According to r2SCAN ΔSCF on r2SCAN+rVV10 geometries, an N atom (bonded to N and O) of intact adsorbed N2O on fluorinated monoclinic HfO2(001), with 7.6 bridging F per nm² (coverage 0.95 per nm²) (remark: its lab check passed, but had no case like this; one of several forms of this termination; the surface is metastable, as it has a lower form; less sure, as electrons probably drifted into a level that the hole pulls down) has a N 1s BE (vs. E$_{vac}$ of the adsorbate-free surface, one-point calibration to experiment) of 411.73 eV.

According to transition-state theory on r2SCAN+rVV10, the reaction Si-C + HCl → Si-Cl + H-C of one molecule with one Si-C bond in Si$_{42}$C$_{10}$O$_{64}$ model of amorphous silicon oxycarbide containing 9 at.% carbon and no hydrogen (r(Si–C) = 1.97 Å, one bond selected for low E$_{TS}$, attacked Si CN = 2 (O) + 2 (C), leaving C CN = 4 (Si), θ(Si–C–Si) = 84°/104°/129° to this bond) (remark: not checked against measurements; the glass is a bond-switching model; may be several orders of magnitude too high; no tunnelling or back reaction) has a log₁₀ of the elementary-step rate constant in s⁻¹ once the molecule has reached the bond, at 25 °C of -11.5 and a log10 of the rate in s⁻¹, normalized per bond, at the equilibrium gas loading for 1 bar and 25 °C of -13.3.

According to rev-vdW-DF2, the reaction Al(CH3)3* → Al(CH3)2* + CH3* on Al/Ni-terminated NiAl(110) precovered with 5.3 CH3 per nm² (0.94 nm² cell) (remark: this method missed its lab check on clean surfaces' barriers; the saddle has no imaginary mode on a rigid slab) has a reverse activation barrier from the separately adsorbed products of 0.41 eV.

At the HSE06 level, Be on Al's site in InAl7N8 (Cm) (an ordered alloy, on the 4b site with 4 N neighbours at a mean 1.89 Å) shows a distance between Be and its nearest neighbor N in the +1 charge state of 1.66 angstrom and an off-centre displacement of the Be atom at charge +1 of 0.46 angstrom.

According to LDA, wz-ZnO with a cation-site Be concentration of 8.33% ((0001) layer under equibiaxial strain of +2%, one Zn$_{44}$Be$_{4}$O$_{48}$ special quasi-random cell, domain-wall-free polarity inversion through the h-BN-like layered structure) (remark: not checked against measurements) has a polarization switching barrier of 179.3 meV per formula unit, an energy difference between the reversed and initial states at fixed dopant positions of 0.0 meV per formula unit and a ½ΔP on switching, c-axis component of 82.1 μC/cm².

According to LAK ΔSCF on r2SCAN geometries, an O atom (of a hydroxyl; neighbours Zn at 1.88 Å (which has 4 O), Zn at 1.90 Å (3 O); H at 0.973 Å; 0.97 Å from the defect) at interstitial H (charge -1; as a hydroxyl; nearest metals Zn at 2.4 Å, Zn at 2.4 Å, Ga at 2.5 Å, Zn at 2.9 Å and Zn at 3.1 Å) in amorphous gallium zinc oxide with an atomic Ga:Zn ratio of 1:2 (remark: a learned potential made the glass; metals trap two of the electrons, and in HSE06 such forms are almost never as stable as charge +1; includes a lasting rearrangement of the glass; without the cell's charged background, about 0.2 eV higher per unit of positive charge) has a XPS chemical shift ΔE$_{b}$ of the O 1s level relative to its mean in the defect-free film of 0.80 eV.

At the r2SCAN level, F at a vacancy trap site in zirconium (P6$_{3}$/mmc, No. 194) (remark: not checked against measurements) shows a log₁₀ c$_{v}$ for 50% F trapping at 100 °C (c$_{v}$ in vacancies per host atom) of -8.4, a log₁₀ c$_{v}$ for 50% F trapping at 400 °C (c$_{v}$ in vacancies per host atom) of -5.0 and a log₁₀ c$_{v}$ for 50% F trapping at 800 °C (c$_{v}$ in vacancies per host atom) of -3.5.

At the HISS level, a Si dangling bond (backed by three O) with added CH3 near the interface of SiO2 on the polar faces of 4H-SiC (4.6 Å into the amorphous SiO2 from interface 1, the Si face, (0001), of 4H-SiC against SiO2) (remark: one site in one model; the site was built around H, so may be tight; a lower structure may be missing; not checked against measurements) shows a passivation reaction energy (negative if exothermic) exchanging atoms with graphite and H2 molecules (Fermi level at mid-gap of 4H-SiC) of -2.39 eV and an energy of passivation by CH$_{4}$ with release of 1/2 H$_{2}$ (exothermic if negative), Fermi level at mid-gap of 4H-SiC of -0.94 eV.

According to r2SCAN, Si_3≡Si• with added SH near the interface of Si$_{2}$N$_{2}$O on Si(001) (1.0 Å on the silicon side of interface no. 2) (remark: one site in one model; its depth differs with its charge; this method missed its lab check) has an equilibrium S-H bond length, charge state 0 of 1.338 angstrom, a ν̃_harm(S-H), charge state 0 of 2690 cm⁻¹, an anharmonically corrected S-H stretching frequency, q = 0 of 2590 cm⁻¹, a harmonic S-D bond-stretching wavenumber, charge state q = 0 of 1931 cm⁻¹ and an anharmonic S-D stretch wavenumber at charge state 0 of 1880 cm⁻¹.

According to rev-vdW-DF2, H loss from adsorbed HCOOH to give COOH* and H* on Mo(321) after preadsorption of 2.4 C5H5 per nm² (surface cell area 1.67 nm²) (remark: this method missed its lab check on clean surfaces' barriers; the layer has a lower arrangement that the search missed; the barrier may be far too high, as the path may not begin at the reactant's lowest pose; any barrier to entering the layer is left out) has an apparent activation energy relative to the gas-phase reactant of -0.99 eV.

According to LC-ωPBE-D3(BJ)/SMD//B3LYP-D4, aqueous-phase HF attack cleaving the B–O linkage of a B(OH)$_{2}$-OSi(OH)$_{3}$ cluster representing borosilicate glass (1 further explicit water, etchant at 1 mol/L, associative path) (remark: this method missed its lab check; the change with temperature is unreliable) has a base-10 logarithm of the per-bond Eyring rate in s⁻¹ at 80 °C and an etchant concentration of 1 mol L⁻¹ of 1.3.

According to ωB97M-V/C-PCM//B3LYP-D4, the aqueous cleavage of the Ge-O bond of Ge(GeH3)(OH)2-OGeH3 (a cluster model of germanium's native oxide) by H3PO4 (3 further explicit waters, etchant at 1 mol/L, associative path) (remark: this method missed its lab check; the change with temperature is unreliable) has a base-10 logarithm of the per-bond Eyring rate in s⁻¹ at 80 °C and an etchant concentration of 1 mol L⁻¹ of 2.3 and a base-10 logarithm of the per-bond Eyring rate in s⁻¹ at 160 °C and an etchant concentration of 1 mol L⁻¹ of 2.1.

At the r2SCAN+rVV10 with PBEsol's Born charges and ε∞ level, rutile-type TiO$_{2}$ with 4 substitutional V and 1 vacancy, both on the Ti sublattice, per 16 formula units (lowest-energy ordering found, stress-free lattice, symmetry C2, ideal rutile axes chosen so that a ≤ b, single domain, mechanically clamped response at 0 K) (remark: this method missed its lab check; functionals disagree on how polar it is; seems to include a switch that may be irreversible; the cell is polar, so this may be a frozen ferroelectric's response; undoped rutile TiO2 comes out much too soft) shows a b-axis relative permittivity between −1 and +1 MV/cm of 203, a polarisation response to a 1 MV/cm field along b, in the less polarisable sense of 12.56 μC/cm², an energy storage density at 1 MV/cm along b, in the stiffer direction of 5.70 J/cm³, an induced polarization along b at 1 MV/cm for the field polarity with the larger response of 23.14 μC/cm² and a stored energy density ∫E dP from 0 to 1 MV/cm along b, on the softer side of the P–E curve of 5.69 J/cm³.

At the PBEsol level, the band of the Ni-C stretch of C bonded to Ni and O (one mode per cell) at the reacting site after the step Ni(CO)4 → Ni(CO)3* + CO* on clean Rh(111) (cell area 1.0 nm²) (remark: such values missed their lab check in r2SCAN+rVV10; the product may have lower forms) shows a harmonic frequency ω of 515 cm⁻¹.

At the rev-vdW-DF2 level, an ordered monolayer of the carboxylic acid C13H10O2 (R-COOH → RCOO* + H*, R = biphenyl-4-yl, H* on a surface anion) on pristine ($\bar{1}$11) facet of monoclinic-phase ZrO$_{2}$ (2.25 molecules per square nanometre, with 1 in the computational cell) (remark: this kind of calculation missed its lab check) shows a ML thickness (top atom of uncoated substrate to top atom of film, leaving out H) of 6.2 angstrom.

According to transition-state theory on ωB97M-V//r2SCAN+rVV10, the reaction O-Mn(C5H5)* + NH3 → O-Mn(NH2)* + CpH (co-reactant's ligand exchange; following O-H* + MnCp2 → O-Mn(C5H5)* + CpH; the grafted Mn is bonded to one O and one OH of the surface) on hydroxylated α-cristobalite SiO$_{2}$(101) with 4.9 single silanols per nm² (1.63 nm² surface cell) (remark: r2SCAN+rVV10 missed its lab check on barriers; the products lie above the transition state; the reference surface isn't in its lowest form) has a log10 k (s⁻¹) for barrier crossing from the adsorbed state, 400 °C of 1.3.